Within r2SCAN+rVV10, Li$_{4}$Ba$_{2}$Cu$_{11}$ [#164] is found to have a shear modulus of 14 GPa and a Young modulus of 36 GPa.
NiMo2O7 [P-1] was studied in r2SCAN+U+rVV10, where its site magnetic moment (max.) equals 1.67 μB, its μ_0M_s equals 0.00 T and its min(E$_{non}$-FM) − E$_{FM}$ equals -1.6 meV per magnetic atom.
Within r2SCANh, Rb$_{4}$La$_{4}$HfOsTa$_{6}$O$_{28}$ [#8] is found to have a computed bandgap of 1.61 eV.
PdCu$_{2}$Sn$_{2}$ [#139] was studied in r2SCAN+rVV10, where its density equals 9.08 g/cc, its energy above the convex hull of competing phases equals 206 meV atom⁻¹, its energy of cohesion equals 3.94 eV/atom and its electronic density of states at the Fermi level N(E$_{F}$) equals 0.38 per eV per atom.